| Compound | Symmetry | System | Functional | Result |
|---|---|---|---|---|
| Sc$_2$MgS$_4$ | No. 160 | - | DFT (PBEsol) | lowest zone-center optical phonon frequency (negative if imaginary) 59.96 cm^-1; average ε$_∞$ 6.495; orientationally averaged refractive index in the long-wavelength limit 2.549 |
| SrCu$_2$O$_2$ | No. 141 | +1.6% [110] uniaxial strain, lateral dimensions fixed | DFT (PBEsol) | lowest zone-center optical phonon frequency (negative if imaginary) 52.77 cm^-1; average ε$_∞$ 6.209; orientationally averaged refractive index in the long-wavelength limit 2.492 |
| Y$_3$IrAg$_2$ | No. 164 | - | HSE06 hybrid DFT | lowest zone-center optical phonon frequency (negative if imaginary) 64.44 cm^-1 |
| ordered SrSe$_{0.8}$Te$_{0.2}$ | No. 71 | +2.4% strain applied along the [001] axis | DFT (PBEsol) | lowest zone-center optical phonon frequency (negative if imaginary) 56.25 cm^-1; average ε$_∞$ 5.562; orientationally averaged refractive index in the long-wavelength limit 2.358 |
| Rb$_2$PdF$_5$ | No. 123 | at p = 5 GPa | HSE06 hybrid DFT | lowest zone-center optical phonon frequency (negative if imaginary) 69.64 cm^-1 |
| chalcopyrite silver aluminum sulfide | - | - | r2SCAN meta-GGA | lowest zone-center optical phonon frequency (negative if imaginary) 36.29 cm^-1; directionally averaged lattice thermal conductivity κ$_L$ at room temperature 1.256 W/m-K; phonon thermal conductivity κ$_{ph}$ in the plane normal to c at room temperature 1.307 W/m-K; lattice contribution to the c-axis thermal conductivity at room temperature 1.154 W/m-K; average lattice thermal conductivity of the isotopically pure crystal at room temperature 1.261 W/m-K |
| TiIrGeSi | No. 65 | - | SevenNet-l3i5 (machine-learned potential) | lowest zone-center optical phonon frequency (negative if imaginary) 23.73 cm^-1 |
| ordered Mg$_{0.6}$Zn$_{0.4}$Se$_{0.4}$Te$_{0.6}$ | No. 44 | lattice fixed to that of Cd$_3$Zn$_2$Se$_2$Te$_3$ | DFT (PBEsol) | lowest zone-center optical phonon frequency (negative if imaginary) 35.33 cm^-1 |
| In3GaSe4 | R3m | +0.8% uniaxial strain along [11-20] | r2SCAN+D3(BJ) | lowest zone-center optical phonon frequency (negative if imaginary) 17.11 cm^-1 |
| WPt$_5$ | No. 189 | +3% strain applied along the [1$\bar{1}$00] axis | HSE06 hybrid DFT | lowest zone-center optical phonon frequency (negative if imaginary) 63.67 cm^-1 |
| Cu$_3$Zr$_2$TiN$_6$ | No. 12 | - | r2SCAN meta-GGA | lowest zone-center optical phonon frequency (negative if imaginary) -96.71 cm^-1 |
| ZrAuZn2 | Fm-3m | - | MACE-MPA-0 (machine-learned potential) | lowest zone-center optical phonon frequency (negative if imaginary) 90.85 cm^-1 |
| VWPd$_2$ | No. 65 | - | HSE06 hybrid DFT | lowest zone-center optical phonon frequency (negative if imaginary) 73.66 cm^-1 |
| Nb$_2$Ti$_2$CN$_2$ | No. 44 | - | PET-MAD-S 1.6 (machine-learned potential) | lowest zone-center optical phonon frequency (negative if imaginary) 167.7 cm^-1 |
| Nb$_2$Cu | No. 11 | - | r2SCAN meta-GGA | lowest zone-center optical phonon frequency (negative if imaginary) 87.06 cm^-1 |
| Nb$_4$W$_3$Mo$_2$ | No. 164 | - | PET-OMAD-S (machine-learned potential) | lowest zone-center optical phonon frequency (negative if imaginary) 96.83 cm^-1 |
| Hf$_2$VAu | No. 123 | - | r2SCAN meta-GGA | lowest zone-center optical phonon frequency (negative if imaginary) 96.18 cm^-1 |
| ordered Cd$_{0.5}$Zn$_{0.5}$Se$_{0.5}$Te$_{0.5}$ | No. 160 | - | r2SCAN meta-GGA | lowest zone-center optical phonon frequency (negative if imaginary) 36.49 cm^-1; directionally averaged lattice thermal conductivity κ$_L$ at room temperature 3.495 W/m-K; phonon thermal conductivity κ$_{ph}$ in the plane normal to c at room temperature 3.309 W/m-K; lattice contribution to the c-axis thermal conductivity at room temperature 3.868 W/m-K; average lattice thermal conductivity of the isotopically pure crystal at room temperature 3.556 W/m-K |
| Ru2NiAl3 | P-3m1 | +4.5% biaxial strain in the (0001) plane, other dimensions held | HSE06 hybrid DFT | lowest zone-center optical phonon frequency (negative if imaginary) 163.6 cm^-1 |
| Zr$_2$Co$_2$FeNi | No. 12 | - | r2SCAN meta-GGA | lowest zone-center optical phonon frequency (negative if imaginary) 124.9 cm^-1 |
| AuMnO$_2$ | No. 12 | lattice fixed to that of AgMnO$_2$ | MACE-MPA-0 (machine-learned potential) | lowest zone-center optical phonon frequency (negative if imaginary) 110.2 cm^-1 |
| ZnHg$_5$Se$_4$Te$_2$ | No. 156 | - | optPBE-vdW | lowest zone-center optical phonon frequency (negative if imaginary) 11.97 cm^-1 |
| ordered In$_{0.6}$Al$_{0.4}$As | No. 160 | - | MACE-MPA-0 (machine-learned potential) | lowest zone-center optical phonon frequency (negative if imaginary) 32.22 cm^-1 |
| TiAlH6 | R-3 | on the lattice of CrAlH6 | PET-OMat-S (machine-learned potential) | lowest zone-center optical phonon frequency (negative if imaginary) -205.9 cm^-1 |
| ordered ZnSe$_{0.5}$Te$_{0.5}$ | No. 123 | - | DFT (PBEsol) | lowest zone-center optical phonon frequency (negative if imaginary) -64.11 cm^-1 |
| Sb4AlNAs4 | I-4 | +1% uniaxial strain along [110] | DFT (PBEsol) | lowest zone-center optical phonon frequency (negative if imaginary) 48.86 cm^-1 |
| NbRhSb | No. 216 | - | DFT (PBEsol) | lowest zone-center optical phonon frequency (negative if imaginary) 173.5 cm^-1; orientation-averaged linear thermal expansion coefficient α$_L$(300 K) 7.966 ppm/K; Grüneisen parameter at room temperature 1.932 |
| Sr2HfO4 | Pbam | -3% biaxial strain in the (001) plane | r2SCAN meta-GGA | lowest zone-center optical phonon frequency (negative if imaginary) 58.47 cm^-1 |
| Au$_2$ZnSiS$_4$ | No. 31 | - | PET-OMAD-S+D3(BJ) (machine-learned potential) | lowest zone-center optical phonon frequency (negative if imaginary) 28.00 cm^-1 |
| ordered Hg$_{0.6}$Zn$_{0.4}$Te | No. 119 | +2.4% strain applied along the [001] axis | PET-OMAD-S+D3(BJ) (machine-learned potential) | lowest zone-center optical phonon frequency (negative if imaginary) 12.67 cm^-1 |
| AgSn$_2$ | No. 140 | - | HSE06 hybrid DFT | lowest zone-center optical phonon frequency (negative if imaginary) 34.49 cm^-1 |
| AsPTe$_3$ | No. 8 | - | PET-OMat-S+D3(BJ) (machine-learned potential) | lowest zone-center optical phonon frequency (negative if imaginary) 50.78 cm^-1 |